Calculated properties

r²SCAN+U run on Ca2AlCrO5 in Ima2 finished: net spin moment = 0.00 μB per atom